DFT results

Pb2Zn2STe2Se (space group Pm); LDA (remark: without LO-TO splitting); highest zone-center phonon 290 cm⁻¹
Ti2SnO6 (space group P-31m); SevenNet-l3i5 (machine-learned potential); bulk modulus 191 GPa